[ωB97X-D3(BJ)] gas-phase ligand-exchange reaction WF6 + Al(C2H5)3 → W(C2H5)F5 + Al(C2H5)2F: W-C distance (new bond in the first product) = 2.11 Å, W-C Mayer bond order (new bond in the first product) = 1.07, Hirshfeld charge on the W in the first product = 0.92 e, Al-F distance (new bond in the second product) = 1.67 Å, Al-F Mayer bond order (new bond in the second product) = 1.06, Hirshfeld charge on the Al in the second product = 0.63 e
[ωB97X-D3(BJ)] gaseous WPhF5⁻, doublet, anion of: pentafluoro(phenyl)tungsten: W-C distance (center to ligand) = 2.175 Å, shortest W-F distance (center to ligand) = 1.862 Å, longest W-F distance (center to ligand) = 1.962 Å, smallest C-W-F angle = 89 degrees, largest C-W-F angle = 180 degrees, smallest F-W-F angle = 89 degrees